Simulation summary

Task: estimate the r2SCAN+rVV10 result for Ac4TeSeS4 [No. 51].
Answer: bulk modulus 55 GPa

Q: What does r2SCAN+rVV10 give for GeSe2 [Fdd2]?
A: The bulk modulus is 21 GPa.

Task: estimate the a hydrogen-like model (on r2SCAN's band mass) result for a N-site vacancy in SrCuN [No. 62] (remark: a hydrogen-like estimate).
Answer: distance of the anion vacancy's deepest level from a band edge, by HSE06 0.02 eV and defect's donor level by HSE06, below the conduction-band bottom 0.02 eV

Q: What does r2SCAN give for Rb9Ti2O9 [No. 2]?
A: The volume is 22 Å³ per atom.

Task: estimate the HSE06 with spin-orbit coupling result for chalcopyrite In0.5Ga0.5P.
Answer: excess of the least direct gap over the band gap by HSE06 with spin-orbit coupling 0.00 eV and narrowing of HSE06's band gap by spin-orbit coupling 0.03 eV

Task: estimate the r2SCAN result for Pt2AuAl [No. 129].
Answer: volume 15 Å³ per atom

Q: What does r2SCAN+rVV10 give for a neutral In-site vacancy in LiIn5Se4S4 [No. 111] (In-rich chemical potentials)?
A: The defect formation energy is 3.4 eV.

Q: What does HSE06 give for YHf3N5 [No. 63]?
A: The calculated band gap is 1.1 eV.

Task: estimate the r2SCAN+rVV10 result for hexagonal Mg3BN3.
Answer: density 2.42 g/cm³, energy above competing phases 23 meV/atom and cohesive energy 4.80 eV/atom
Measurements on it find a density of 2.39 g/cm³ (hexagonal, Mg3BN3(I), low-pressure phase).

Task: estimate the r2SCAN result for NiZr2N2Se2 [No. 166].
Answer: shear modulus 65 GPa and Young's modulus 167 GPa

Q: What does r2SCAN give for CaO [P63/mmc]?
A: The electrons' distance to the next band at their edge is 0.95 eV, the holes' least distance to the next band, among the states near their edge is 0.00 eV, the hole mass in the lightest direction is 1.61 mₑ, the hole mass in the heaviest direction is 1.69 mₑ, the distance from the holes' edge to the other spin's is 0.00 eV and the holes' distance to the next band at their edge is 0.00 eV.

Q: What does r2SCAN+rVV10 give for Tl4BrCl3 [Im-3m]?
A: The net moment is 0.0 μB per atom.

Q: What does r2SCAN give for Sc2Zr5GeSe14 [No. 2]?
A: The energy of formation is -1.5 eV per atom.

Task: estimate the r2SCAN result for MoN2 [No. 194].
Answer: energy of formation -0.4 eV per atom

Task: estimate the r2SCAN result for a KHgF3(100) slab [No. 62].
Answer: surface energy 0.3 J/m²

Q: What does r2SCAN give for TaW2Si [No. 129]?
A: The energy of formation is -0.2 eV per atom.

Task: estimate the r2SCAN result for SrSc2Hf2Sb2S [I4/mmm].
Answer: density 7.06 g/cm³, energy above competing phases 58 meV/atom, cohesive energy 4.97 eV/atom and states at Fermi level 0.65 per eV per atom

Task: estimate the r2SCAN+rVV10 result for Cs10Ag5MnTa4Te20 [C2/c].
Answer: volume 40 Å³ per atom

Q: What does the study of doping limits (r2SCAN, against HSE06's band edges) give for GaGe2As [No. 31]?
A: The p-type doping limit above the valence-band top is -0.60 eV.

Q: What does r2SCAN give for Mg2Rh2Hg [No. 63]?
A: The net moment is 0.0 μB per atom.

Q: What does a learned potential, on slabs that it relaxed and DFT didn't give for PbBiAlTiO6 [P42/m]?
A: The mean surface energy of the equilibrium shape, from slabs that a learned potential relaxed and DFT didn't is 0.74 J/m², the share of the equilibrium shape on its main form of face, from slabs that a learned potential relaxed and DFT didn't is 58 %, the flatness of the equilibrium shape, from slabs that a learned potential relaxed and DFT didn't is 1, the elongation of the equilibrium shape, from slabs that a learned potential relaxed and DFT didn't is 1.18 and the sphericity of the equilibrium shape, from slabs that a learned potential relaxed and DFT didn't is 0.88.

Task: estimate the r2SCAN+rVV10 result for a neutral Cl vacancy in Cs3Zr7BCl20 [R-3c].
Answer: change of the net moment by a vacancy 1 μB

Task: estimate the r2SCANh result for CdUO4 [No. 14].
Answer: calculated least direct gap 3.15 eV and density 7.89 g/cm³

Task: estimate the r2SCAN result for Co8Ge [No. 139].
Answer: shear modulus 85 GPa and Young's modulus 223 GPa